Sr4Sc4In3Ga (I4mm), +2% uniaxial strain along [110] | r2SCAN meta-GGA | frequency of the lowest Γ-point optical mode (negative values denote imaginary frequencies): 58.34 cm-1
MnCoSe2 (P-4m2) | rVV10 (remark: doubtful) | frequency of the lowest Γ-point optical mode (negative values denote imaginary frequencies): 106.4 cm-1